Computed values

## NiRu₅ (P6̄m2, No. 187), uniaxially strained by +3.6% along [11̄00], zero transverse strain
HSE results
theoretical electronic band gap: 0.00 eV